Formula; Space group; Theory; D_calc [g cm⁻³]; Mean nearest-neighbor separation [Å]; Lattice constant a [Å]; c [Å]; Average distance from the C site to its 4 nearest neighbors [Å]
trigonal CSi5; #157; GGA-PBE; 2.539; 2.106; 6.196; 5.996; 2.003